Computed values

- chalcopyrite MgSiN2 (I-42d): DFT-r2SCAN ordinary index of refraction n<sub>o</sub> (E ⊥ c) 2.017, refractive index for light polarized along the c axis 2.082
- Lu(CH<sub>3</sub>ON)<sub>2</sub>(HCO<sub>2</sub>)<sub>3</sub> (C2, No. 5): DFT-r2SCAN n for E ∥ (θ = 71° from z, φ = 180° from x) 1.581, refractive index for polarisation parallel to the b-axis 1.620, n for E ∥ (θ = 19° from z, φ = 0° from x) 1.627
- Sr<sub>2</sub>B<sub>2</sub>S<sub>5</sub> (P1, No. 1): DFT-r2SCAN n for E ∥ (θ = 59° from z, φ = −25° from x) 1.799, n for E ∥ (θ = 88° from z, φ = 66° from x) 2.020, n for E ∥ (θ = 31° from z, φ = 160° from x) 2.123
- ZnTa<sub>2</sub>O<sub>6</sub> (Imm2, No. 44): DFT-r2SCAN index of refraction for a-polarized light 2.316, refractive index for polarisation parallel to the b-axis 2.284, refractive index for light polarized along the c axis 2.173